r2SCAN-D4//ωB97X-D3(BJ) run on electron-induced ion-pair dissociation of gaseous ScCl3(PH3) into PH3⁺ and ScCl3⁻ (remark: not checked against measurements) finished: thermochemical threshold energy at 0 K = 8.75 eV
CCSD(T)//ωB97X-D3(BJ) run on the gas-phase ion-pair formation e⁻ + Zr(OH)4 → Zr(OH)3⁺ + OH⁻ + e⁻ (remark: not checked against measurements) finished: thermochemical threshold energy at 0 K = 10.03 eV
r2SCAN-D4//ωB97X-D3(BJ) run on dissociative ionization of gaseous CH3Br into CH2Br + H⁺ + 2 e⁻ by electron impact finished: thermochemical threshold energy at 0 K = 17.65 eV
PBE0-D3(BJ)//ωB97X-D3(BJ) run on the gas-phase dissociative electron attachment e⁻ + Pb(OH)4 → Pb(OH)3 + OH⁻ (remark: not checked against measurements) finished: thermochemical threshold energy at 0 K = 0.74 eV
B2GP-PLYP-D3(BJ)//ωB97X-D3(BJ) run on gas-phase dissociative electron attachment e⁻ + HfCl3(OtBu) → HfCl3 + OtBu⁻ (remark: not checked against measurements) finished: thermochemical threshold energy at 0 K = 3.87 eV
PBE0-D3(BJ)//ωB97X-D3(BJ) run on electron-attachment-induced dissociation of gaseous GaF3(py) into GaF2(py) and a free F⁻ ion, py: pyridine (remark: not checked against measurements) finished: thermochemical threshold energy at 0 K = 2.27 eV
ωB97M-V//ωB97X-D3(BJ) run on gas-phase dipolar dissociation e⁻ + [ZnBr2]2 → ZnBr2⁺ + ZnBr2⁻ + e⁻ (remark: not checked against measurements) finished: thermochemical threshold energy at 0 K = 10.40 eV
CCSD(T)//ωB97X-D3(BJ) run on the gas-phase dissociative electron attachment e⁻ + AlMe(OH)2 → Al(OH)2⁻ + CH3 (remark: not checked against measurements) finished: thermochemical threshold energy at 0 K = 2.13 eV
ωB97M-V//ωB97X-D3(BJ) run on the gas-phase dissociative ionization e⁻ + C2F3Br → C2F3 + Br⁺ + 2 e⁻, parent molecule: bromotrifluoroethylene finished: thermochemical threshold energy at 0 K = 15.19 eV
ωB97M-V//ωB97X-D3(BJ) run on O2⁻ + H dissociation channel of electron attachment to an isolated HO2 molecule, parent molecule: hydroperoxyl radical (remark: not checked against measurements) finished: thermochemical threshold energy at 0 K = 1.66 eV
r2SCAN-D4//ωB97X-D3(BJ) run on the gas-phase dissociative electron attachment e⁻ + CHF=CH → CHFC + H⁻, parent molecule: 2-fluorovinyl radical (remark: not checked against measurements) finished: thermochemical threshold energy at 0 K = 3.71 eV
B2GP-PLYP-D3(BJ)//ωB97X-D3(BJ) run on electron-induced dipolar dissociation of gaseous CF3OCHF2 into F⁻ and CF3OCHF⁺, parent molecule: difluoromethyl trifluoromethyl ether (remark: not checked against measurements) finished: thermochemical threshold energy at 0 K = 9.69 eV
PBE0-D3(BJ)//ωB97X-D3(BJ) run on gas-phase dissociative ionization e⁻ + PdH(acac) → PdH⁺ + acac + 2 e⁻, acac: acetylacetonato (remark: not checked against measurements) finished: thermochemical threshold energy at 0 K = 11.21 eV
PBE0-D3(BJ)//ωB97X-D3(BJ) run on gas-phase ion-pair formation e⁻ + NbEtF4 → NbF4⁻ + C2H5⁺ + e⁻ (remark: not checked against measurements) finished: thermochemical threshold energy at 0 K = 8.94 eV
B2GP-PLYP-D3(BJ)//ωB97X-D3(BJ) run on gas-phase dissociative ionization e⁻ + nOctSH → CH3CH2CH2CH2CH2CH2CH2 + CH2SH⁺ + 2 e⁻, parent molecule: 1-octanethiol (remark: not checked against measurements) finished: thermochemical threshold energy at 0 K = 10.96 eV
PBE0-D3(BJ)//ωB97X-D3(BJ) run on gas-phase ion-pair formation e⁻ + IrCp(CO)2 → IrCp(CO)⁻ + CO⁺ + e⁻ (remark: not checked against measurements) finished: thermochemical threshold energy at 0 K = 15.52 eV
r2SCAN-D4//ωB97X-D3(BJ) run on gas-phase dissociative ionization e⁻ + SiEt(NMe2)2 → Si(NMe2)2⁺ + C2H5 + 2 e⁻ (remark: not checked against measurements) finished: thermochemical threshold energy at 0 K = 8.84 eV
B2GP-PLYP-D3(BJ)//ωB97X-D3(BJ) run on gas-phase dissociative ionization e⁻ + TiCp(NH2)2 → TiCp(NH2) + NH2⁺ + 2 e⁻ (remark: not checked against measurements) finished: thermochemical threshold energy at 0 K = 14.98 eV
PBE0-D3(BJ)//ωB97X-D3(BJ) run on dissociative electron attachment to gas-phase RhF4 yielding F⁻ and RhF3 (remark: not checked against measurements) finished: thermochemical threshold energy at 0 K = -0.49 eV
r2SCAN-D4//ωB97X-D3(BJ) run on the gas-phase ion-pair formation e⁻ + AlH2(NEt2) → AlH2⁻ + NEt2⁺ (rearranged) + e⁻ (remark: not checked against measurements) finished: thermochemical threshold energy at 0 K = 8.03 eV
B2GP-PLYP-D3(BJ)//ωB97X-D3(BJ) run on the gas-phase dissociative electron attachment e⁻ + CuCl(PH3) → CuCl⁻ + PH3 (remark: not checked against measurements) finished: thermochemical threshold energy at 0 K = 0.55 eV
ωB97M-V//ωB97X-D3(BJ) run on gas-phase dissociative electron attachment e⁻ + AcOMe → CH3OCO + CH3⁻, parent molecule: methyl acetate (remark: not checked against measurements) finished: thermochemical threshold energy at 0 K = 4.02 eV
CCSD(T)//ωB97X-D3(BJ) run on the gas-phase dissociative electron attachment e⁻ + Mg(iPr)Cl → Mg(iPr)⁻ + Cl (remark: not checked against measurements) finished: thermochemical threshold energy at 0 K = 3.88 eV
B2GP-PLYP-D3(BJ)//ωB97X-D3(BJ) run on dissociative electron attachment to gas-phase SiHFClBr yielding Cl⁻ and SiHFBr (remark: not checked against measurements) finished: thermochemical threshold energy at 0 K = 1.23 eV
r2SCAN-D4//ωB97X-D3(BJ) run on gas-phase dissociative electron attachment e⁻ + Sn(nBu)Cl2 → Sn(nBu)Cl + Cl⁻ (remark: not checked against measurements) finished: thermochemical threshold energy at 0 K = -0.83 eV
r2SCAN-D4//ωB97X-D3(BJ) run on the gas-phase dissociative electron attachment e⁻ + TiCl(OH)2 → Ti(OH)2 + Cl⁻ (remark: not checked against measurements) finished: thermochemical threshold energy at 0 K = 1.40 eV
CCSD(T)//ωB97X-D3(BJ) run on dissociative ionization of gaseous AlCl3 into AlCl2 + Cl⁺ + 2 e⁻ by electron impact (remark: not checked against measurements) finished: thermochemical threshold energy at 0 K = 17.87 eV
r2SCAN-D4//ωB97X-D3(BJ) run on gas-phase dissociative electron attachment e⁻ + PhOMe → Ph⁻ + OCH3, parent molecule: anisole (remark: not checked against measurements) finished: thermochemical threshold energy at 0 K = 3.13 eV
ωB97M-V//ωB97X-D3(BJ) run on dissociative electron attachment to gas-phase OsO2F yielding F⁻ and OsO2 (remark: not checked against measurements) finished: thermochemical threshold energy at 0 K = 1.68 eV
r2SCAN-D4//ωB97X-D3(BJ) run on gas-phase dissociative electron attachment e⁻ + CdMe → Cd + CH3⁻ (remark: not checked against measurements) finished: thermochemical threshold energy at 0 K = 0.56 eV
PBE0-D3(BJ)//ωB97X-D3(BJ) run on dissociative electron attachment to gas-phase AlF2I yielding F⁻ and AlFI (remark: not checked against measurements) finished: thermochemical threshold energy at 0 K = 3.05 eV
CCSD(T)//ωB97X-D3(BJ) run on Al(NCO)⁻ + H dissociation channel of electron attachment to an isolated AlH(NCO) molecule (remark: not checked against measurements) finished: thermochemical threshold energy at 0 K = 1.28 eV